## Ba4Pt2ZnCuSb4 [No. 44]
optB88-vdW results
volume: 30.3 Å³/atom

## AgZn2I5 [No. 1], under 4.5 GPa pressure
PBEsol+D3 results
volume: 27.8 Å³/atom

## CoNi2Ga [P4/mmm], -1% uniaxial strain along [001]
DFT-PBEsol results
volume: 11.0 Å³/atom

## CuAl3 [P4/nmm]
EAM (force field) results
volume: 15.5 Å³/atom

## BaC2 [No. 12]
r2SCAN+D3(BJ)-ATM results
volume: 23.2 Å³/atom

## Zr3PdPt2Zn3In3 [No. 44], under 20 GPa pressure
vdW-DF2 results
volume: 17.2 Å³/atom

## BaAu2BAs [No. 107]
DFT-HSE06 results
volume: 24.0 Å³/atom

## Sc3SbS3 [No. 8]
DFT-r2SCAN results
volume: 32.0 Å³/atom